Simulation summary

With LDA, we obtain for PtCu2Al (F-43m, No. 216) a lowest optical phonon at the zone centre (negative if imaginary) of 133.1 cm⁻¹. Calculations on TaPt (Cmcm, No. 63) with PET-OMat-S (machine-learned potential) yield a lowest optical phonon at the zone centre (negative if imaginary) of 76.10 cm⁻¹. Calculations on SrAg2PbCl6 (R-3, No. 148) with PBEsol yield a lowest optical phonon at the zone centre (negative if imaginary) of 36.75 cm⁻¹, a mean electronic relative permittivity of 3.816, a long-wavelength refractive index (mean over directions) of 1.954 and a birefringence (extraordinary less ordinary index) of 0.060. With PBEsol, we obtain for RbMgAgTe2 (I-4m2, No. 119) (uniaxial strain ∥ [001]: -0.5%) a lowest optical phonon at the zone centre (negative if imaginary) of 47.30 cm⁻¹, a mean electronic relative permittivity of 6.369 and a long-wavelength refractive index (mean over directions) of 2.524. Calculations on Li2TaNbO6 (Amm2, No. 38) with vdW-DF2 yield a lowest optical phonon at the zone centre (negative if imaginary) of 60.62 cm⁻¹. With PBEsol, we obtain for CaIrGa3 (I4mm) a lowest optical phonon at the zone centre (negative if imaginary) of 78.17 cm⁻¹, a resistivity from phonons at 300 K (in the basal plane) of 24.31 μΩ cm, a resistivity from phonons at 300 K (along c) of 33.39 μΩ cm, an electron-phonon coupling constant λ of 0.757 and an electrons' mean free path at 300 K of 4.730 nm. With PBEsol, we obtain for barium aluminate (C2, No. 5) (-3.6% axial strain along [001] at fixed cross-section) a lowest optical phonon at the zone centre (negative if imaginary) of 65.25 cm⁻¹, a mean electronic relative permittivity of 3.114 and a long-wavelength refractive index (mean over directions) of 1.765. When unstrained BaAl2O4 (P63) is measured, the refractive index is 1.683 (at 589 nm). With PBEsol, we obtain for SrPtCuZn (R3m, No. 160) (uniaxial strain ∥ [1-100]: +0.8%) a lowest optical phonon at the zone centre (negative if imaginary) of 68.70 cm⁻¹.